Compound, Space group, Method, Average volume per atom [Å^3/atom]
Ta₃V₂Mo₄, P-3m1, r²SCAN, 15.8